Computed values

- EuRh$_6$GeSi$_3$ (No. 187): PBE+U lattice constant a 7.112 Å, c-axis lattice parameter 3.827 Å
- scandium(III) fluoride (No. 167), on the lattice of InF3: GGA-PBE average nearest-neighbor distance ⟨d$_{NN}$⟩ 2.037 Å, avg. NN distance at the Sc site (6 neighbors) 2.037 Å
- Ba3Si6N2O12 (P-3): GGA-PBEsol orientationally averaged effective hole mass (harmonic average) 1.827 m₀
- Lu$_2$IrCoC$_2$ (No. 47): MACE-MPA-0 (machine-learned potential) polycrystalline shear modulus in the Voigt-Reuss-Hill approximation 73.93 GPa, modulus of elasticity (Hill average) 191.9 GPa
- WZr$_2$SnTe$_8$ (No. 6), at 4 GPa: rev-vdW-DF2 average DOS within approximately ±0.4 eV of the Fermi level 0.482 states/eV per atom
- ordered Mg$_{0.125}$Zn$_{0.875}$O (No. 6), -0.8% uniaxial strain along [010]: DFT-LDA theoretical minimum vertical band gap 1.043 eV
- CoPt2NiGe4 (Pm), +0.8% uniaxial strain along [100]: r2SCAN meta-GGA lattice constant a 5.464 Å, unit-cell edge length b 3.567 Å, c-axis lattice parameter 6.050 Å, mass density 11.24 g cm⁻³, average nearest-neighbor distance ⟨d$_{NN}$⟩ 2.383 Å, shortest Pt–neighbor distance in the first coordination shell 2.484 Å
- Al$_3$As$_2$Sb (No. 156): PBEsol0 theoretical minimum vertical band gap 1.893 eV
- ordered Zr$_{0.5}$Ti$_{0.5}$CrFe (No. 38): PET-OMat-S (machine-learned potential) wavenumber of the lowest-lying optical phonon at the Brillouin zone centre (negative if imaginary) 99.84 cm⁻¹
- HfScAuGa (No. 216): PET-OMat-S (machine-learned potential) wavenumber of the lowest-lying optical phonon at the Brillouin zone centre (negative if imaginary) 53.31 cm⁻¹
- SrCo$_6$B$_4$ (No. 191): GGA-PBE enthalpy of formation -0.1 eV/atom
- CsInSn$_2$O$_6$ (No. 123): r2SCAN meta-GGA (remark: doubtful: it includes the strain energy of another functional's geometry) enthalpy of formation -1.5 eV/atom
- Pb2SnTiO6 (P4/mmm): r2SCAN+rVV10 theoretical minimum vertical band gap 2.167 eV
- germanium(II) sulfide (No. 160): DFT-LDA wavenumber of the lowest-lying optical phonon at the Brillouin zone centre (negative if imaginary) 105.5 cm⁻¹
- Nb$_3$V$_3$C$_4$ (No. 99), at 2.5 GPa: r2SCAN meta-GGA lattice constant a 3.103 Å, c-axis lattice parameter 12.19 Å, mass density 6.788 g cm⁻³, average nearest-neighbor distance ⟨d$_{NN}$⟩ 2.032 Å, average V-site bond length (first coordination sphere) 2.084 Å
- 2H-SiC (P63mc), -1.5% uniaxial strain along [11-20]: rev-vdW-DF2 conduction-band effective mass 0.35 m₀; vs observed: unstrained SiC (phase not stated): electron mass 0.6 m_e (mean value)
- Ba2TiNbO6 (P4/mmm): MACE-MPA-0 (machine-learned potential) wavenumber of the lowest-lying optical phonon at the Brillouin zone centre (negative if imaginary) -99.46 cm⁻¹
- CuSnO2 (P4mm): rev-vdW-DF2 (remark: doubtful) average DOS within approximately ±0.2 eV of the Fermi level 0.361 states/eV per atom
- Zn$_3$O$_2$S (No. 44): GGA-PBE longest Zn–neighbour distance in the first coordination sphere 2.043 Å
- Sc$_2$InN$_3$ (No. 71): LDA (VWN) theoretical minimum vertical band gap 1.545 eV
- chromous bromide (No. 12): r2SCAN+rVV10 (remark: not the ground state) magnetic moment per atom 1.3 μB/atom
- ordered InP$_{0.25}$As$_{0.75}$ (No. 65): SevenNet-l3i5 (machine-learned potential) wavenumber of the lowest-lying optical phonon at the Brillouin zone centre (negative if imaginary) -54.08 cm⁻¹
- ordered Hf$_{0.5}$Ti$_{0.5}$S$_2$ (No. 119): r2SCAN meta-GGA (remark: doubtful: the gap is so narrow that the bands may be crossed or inverted) theoretical minimum vertical band gap 0.575 eV
- ordered Sn$_{0.5}$Ge$_{0.5}$N (No. 122), at 6 GPa: GGA-PBE volume per atom 14 Å³ per atom